| compound | symmetry | case | functional | remark | electron effective mass [m_e] |
|---|---|---|---|---|---|
| 3R-WS2 | R3m, No. 160 | - | GLLB-SC | - | 0.59 |
| Cd8Se4TeS3 | R3m, No. 160 | - | GGA-PBE | - | 0.07 |
| HgZn2Se3 | Imm2 | - | PBE+D3(BJ) | - | 0.04 |
| GaTe | R3m, No. 160 | 2D form, N = 3 layers | DFT-LDA | - | 0.25 |
| GaAlSbAs | Pm | - | DFT-LDA | doubtful: the gap is so narrow that the bands may be inverted | 0.04 |
| ordered SnS0.5Se1.5 | Pc, No. 7 | 2D form, N = 2 layers | rev-vdW-DF2 | doubtful | 0.33 |
| YBiI6 | R3 | - | DFT-LDA | - | 1.96 |
| Ga4Al2P3N3 | C222 | - | AM05 | - | 0.16 |